a BaPd4Ge4(101) slab (I4/m, No. 87) (8.3 Å film) was studied in optB86b-vdW, where its work function equals 3.2 eV. The (110) surface of Sr2AgZn (P4/mmm) (5.4 Å film) was studied in r²SCAN+SOC, where its work function equals 2.6 eV. A (110) thin film of Sc2RuSn (about 9 Å thick (on the ordered crystal's own axes), with Ni for the outermost Ru) was studied in DFT (r2SCAN), where its work function equals 3.8 eV. The (110) surface of Ir8Pd (I4/mmm) (11.5 Å film) was studied in DFT-LDA, where its work function equals 5.7 eV. Within DFT (PBEsol), an InAu2Sb(11-20) slab (R-3m, No. 166) (4.2 Å film) is found to have a work function of 4.2 eV. Within DFT (r2SCAN), the (11-20) surface of Zr3VIn2C2 (P3m1) (4.9 Å film) is found to have a work function of 3.5 eV. Within DFT (PBEsol), the (100) surface of PdPb2 (I4/mcm) (17.2 Å film) is found to have a work function of 3.9 eV. a Zr2Pd4ZnAl(10-10) slab (P-3m1, No. 164) (3.7 Å film) was studied in hybrid DFT (HSE06), where its work function equals 3.9 eV. a V3Mo2Rh(110) slab (P4/mmm, No. 123) (6.4 Å film) was studied in SG4, where its work function equals 4.7 eV. Within r²SCAN+SOC, a Sr2PdIn2(001) slab (C2/m, No. 12) (11.0 Å film) is found to have a work function of 3.1 eV. Within SG4, a Pt4Au5(110) slab (I4/mmm, No. 139) (6.0 Å film) is found to have a work function of 5.6 eV. Within hybrid DFT (HSE06), an antimony substitutional on selenium in a sheet of NbWS3Se (1 in 6) (remark: doubtful) is found to have a work function of 6.0 eV. Within DFT (PBEsol), a (100) thin film of Rh3Sn4 (about 12 Å thick, with Co for the outermost Rh) is found to have a work function of 4.2 eV. Within DFT (r2SCAN), a LaPt2SnP(110) slab (P4/nmm, No. 129) (8.9 Å film) is found to have a work function of 4.1 eV. The (001) surface of Ti3Ge (Cmcm) (9.1 Å film) was studied in DFT (PBEsol), where its work function equals 4.3 eV. The (0001) surface of Ta5Mo2 (R-3m) (13.0 Å film) was studied in r²SCAN+SOC, where its work function equals 3.6 eV.